Computed values

compound  system  functional  remark  isotropic HFCC of ⁶⁷Zn [MHz]  smallest-magnitude principal value of the ⁶⁷Zn hyperfine tensor [MHz]  ⁶⁷Zn HFC tensor principal value of intermediate magnitude [MHz]  largest-magnitude principal value of the ⁶⁷Zn hyperfine tensor [MHz]
amorphous gallium-zinc oxide (1:5 Ga:Zn)  Zn atom (neighbours O at 1.95, 2.00, 2.01 and 2.02 Å; nearest metal Ga at 2.84 Å; 4.79 Å from the defect) at an O vacancy (charge +1; the missing O was bonded to 1 Ga and 2 Zn; nearest metals Ga at 1.7 Å, Zn at 1.9 Å, Zn at 2.3 Å, Zn at 3.3 Å and Zn at 3.6 Å)  r2SCAN  not checked against measurements; a learned potential made the glass; the structure isn't a minimum in HSE06; the isotropic part lacks core polarization; this form is never the stable one in HSE06  10.0  9.1  9.4  11.6
InGaZnO4 (amorphous, low density, 5.53 g/cm³)  Zn atom (neighbours O at 1.82, 1.93 and 2.02 Å; nearest metal Zn at 2.54 Å; 3.91 Å from the defect) at an O vacancy holding one H (charge 0; as H on metal; the missing O was bonded to 3 In and 1 Ga; nearest metals Ga at 1.9 Å, In at 2.6 Å, In at 2.6 Å, In at 3.2 Å and Ga at 3.2 Å)  r2SCAN  not checked against measurements; a learned potential made the glass; the isotropic part lacks core polarization; this form is never the stable one in HSE06  114  100  104  138
amorphous oxide with a metal composition of In:Ga:Zn = 5:1:6  Zn atom (neighbours O at 1.90, 1.98 and 2.00 Å; nearest metal Zn at 2.80 Å; 1.89 Å from the defect) with the most spin in its sphere at an O vacancy holding one H (charge 0; as H on metal; the missing O was bonded to 1 In and 3 Zn; nearest metals Zn at 1.9 Å, Zn at 2.0 Å, In at 2.2 Å, Zn at 2.2 Å and Zn at 3.1 Å)  HSE06 on r2SCAN geometries  not checked against measurements; a learned potential made the glass; it may ionize in a larger cell; the isotropic part lacks core polarization; this form is never the stable one in HSE06  273  263  265  291
amorphous gallium-zinc oxide (1:2 Ga:Zn)  Zn atom (neighbours O at 1.91, 1.95, 2.20 and 2.27 Å; nearest metal Zn at 3.15 Å; 2.1 Å from the defect) at an O vacancy (charge +1; the missing O was bonded to 4 Zn; nearest metals Zn at 1.7 Å, Zn at 2.1 Å, Zn at 2.1 Å, Zn at 2.6 Å and Zn at 3.2 Å)  LAK on r2SCAN geometries  not checked against measurements; a learned potential made the glass; the isotropic part lacks core polarization; this form is never the stable one in HSE06  113  108  109  123
amorphous In-Ga-Zn oxide (In:Ga:Zn = 1:1:2)  Zn atom (neighbours O at 1.90, 1.92, 2.00 and 2.06 Å; nearest metal Zn at 2.76 Å; 4.83 Å from the defect) at an O vacancy (charge +1; the missing O was bonded to 1 In, 1 Ga and 2 Zn; nearest metals In at 1.8 Å, Zn at 2.4 Å, Zn at 2.4 Å, Ga at 2.7 Å and Zn at 3.4 Å)  HSE06 on r2SCAN geometries  not checked against measurements; a learned potential made the glass; the isotropic part lacks core polarization; this form is never the stable one in HSE06  6.4  5.9  6.0  7.3
amorphous oxide with a metal composition of In:Ga:Zn = 1:3:2  Zn atom (neighbours O at 1.89, 1.89 and 1.93 Å; H at 1.86 Å; nearest metal Zn at 2.86 Å; 1.86 Å from the defect) at interstitial H (charge 0; as H on metal; nearest metals Zn at 1.7 Å, Zn at 1.9 Å, Zn at 2.7 Å, In at 2.8 Å and Zn at 2.8 Å)  HSE06 on r2SCAN geometries  a learned potential made the glass; the isotropic part lacks core polarization; this form is never the stable one in HSE06  -40.8  -30.3  -41.6  -50.5
amorphous oxide with a metal composition of In:Ga:Zn = 1:3:6  Zn atom (neighbours O at 1.91, 1.94 and 2.08 Å; nearest metal Zn at 3.00 Å; 1.86 Å from the defect) at an O vacancy (charge +1; the missing O was bonded to 1 In, 1 Ga and 2 Zn; nearest metals Zn at 1.8 Å, Zn at 1.9 Å, Ga at 2.3 Å, In at 2.5 Å and Zn at 2.8 Å)  LAK on r2SCAN geometries  not checked against measurements; a learned potential made the glass; the isotropic part lacks core polarization; this form is never the stable one in HSE06  235  225  227  254
amorphous indium-zinc oxide (1:1 In:Zn)  Zn atom (neighbours O at 1.87, 1.90 and 2.03 Å; nearest metal In at 2.80 Å; 1.8 Å from the defect) at an O vacancy (charge +1; the missing O was bonded to 1 In and 2 Zn; nearest metals Zn at 1.8 Å, In at 2.0 Å, Zn at 2.3 Å, Zn at 3.4 Å and Zn at 3.5 Å)  HSE06 on r2SCAN geometries  not checked against measurements; a learned potential made the glass; the isotropic part lacks core polarization; this form is never the stable one in HSE06  116  104  108  136
amorphous gallium-zinc oxide (2:1 Ga:Zn)  Zn atom (neighbours O at 1.91, 1.95, 1.97 and 2.07 Å; nearest metal Ga at 2.98 Å; 3.6 Å from the defect) at an O vacancy holding one H (charge 0; as H on metal; the missing O was bonded to 2 Ga and 1 Zn; nearest metals Zn at 1.6 Å, Ga at 1.9 Å, Ga at 2.2 Å, Zn at 3.3 Å and Zn at 3.6 Å)  HSE06 on r2SCAN geometries  not checked against measurements; a learned potential made the glass; the isotropic part lacks core polarization; this form is never the stable one in HSE06  -9.3  -8.7  -9.4  -9.7
amorphous indium-zinc oxide (1:3 In:Zn)  Zn atom (neighbours O at 2.00, 2.05, 2.05 and 2.06 Å; nearest metal Zn at 2.59 Å; 2.32 Å from the defect) at an O vacancy (charge +1; the missing O was bonded to 2 In and 2 Zn; nearest metals Zn at 1.8 Å, Zn at 2.3 Å, In at 2.4 Å, In at 2.6 Å and Zn at 2.8 Å)  HSE06 on r2SCAN geometries  not checked against measurements; a learned potential made the glass; it may ionize in a larger cell; the isotropic part lacks core polarization; this form is never the stable one in HSE06  100  92.0  97.0  110